Crystal & Symmetry & Method & Result \\
\hline
Ta3MoSe2S6 & Imm2 & r2SCAN+rVV10 & Ta 5d contribution to N(E_F) in states per eV per Ta atom 0.58; Mo 4d contribution to N(E_F) in states per eV per Mo atom 0.85; Se 4p contribution to N(E_F) in states per eV per Se atom 0.12; S 3p contribution to N(E_F) in states per eV per S atom 0.075 \\
Pd3GaSn & P21/m & r2SCAN & Pd 4d contribution to N(E_F) in states per eV per Pd atom 0.18; Ga 4s contribution to N(E_F) in states per eV per Ga atom 0.080; Ga 4p contribution to N(E_F) in states per eV per Ga atom 0.25; Sn 5s contribution to N(E_F) in states per eV per Sn atom 0.095; Sn 5p contribution to N(E_F) in states per eV per Sn atom 0.30 \\